Computed values

orthorhombic EuGa$_2$O$_4$ (C222$_1$, no. 20) was studied in r2SCAN+rVV10, where its mean atomic volume equals 14.5 Å3/atom.
Within r2SCAN+U, monoclinic LuAc$_2$WO$_6$ (P2$_1$/c, no. 14) is found to have a shear modulus of 66.9 GPa and a Young's modulus of 176 GPa.
Within r²SCAN, MgHfNi2P2 (P21/m) is found to have a net spin moment of 0.00 μB/atom.
Within PBE0, rhombohedral lead carbonate (R-3c, no. 167) is found to have a calculated electronic band gap of 5.22 eV. Experiment gives PbCO3 (Pnma) a band gap of 4.4 eV.
tetragonal ZrGa$_4$ (I4/mmm, no. 139) was studied in GGA-PBE, where its volumetric mass density equals 6.80 g/cm^3, its decomposition energy (negative if stable) equals 33 meV atom⁻¹, its cohesive energy equals 3.70 eV/atom and its total DOS at the Fermi energy equals 0.45 per eV per atom.
Within r²SCAN, MoBe (Cmcm) is found to have a bulk modulus B$_0$ of 223 GPa.
monoclinic Co$_4$NiPt (P2$_1$/m, no. 11) was studied in r²SCAN, where its mean atomic volume equals 11.6 Å3/atom.
NaBaBi (P-62m) was studied in r²SCAN, where its ΔE$_f$ equals -0.97 eV/atom.
Within GGA-PBE, antiperovskite Fe$_3$GaN (Pm-3m, no. 221) is found to have a ΔE$_f$ of -0.16 eV/atom.
Within r2SCAN+rVV10, otavite (cadmium carbonate) is found to have a calculated electronic band gap of 3.49 eV.
GdCu3Fe4O12 (Im-3) was studied in r2SCAN+U, where its volumetric mass density equals 6.30 g/cm^3 and its decomposition energy (negative if stable) equals 24 meV atom⁻¹.
HoNiSb2 (P4/nmm) was studied in r²SCAN, where its mean atomic volume equals 21.9 Å3/atom.